{"formula": "a-InGaZnO4 with 6.9 OH/nm²", "case": "reaction O-H* + Si2Cl6 → O-Si(SiCl3)Cl2* + HCl (first ligand exchange; SiCl3 = trichlorosilyl), cell cross-section 1.16 nm² parallel to the surface", "xc": "ωB97M-V//r2SCAN+rVV10", "remark": "not checked against measurements; a more strongly bound state lies off this path; one patch of a glass that a learned potential made", "adsorption energy before reaction (negative if bound) [eV]": -1.39}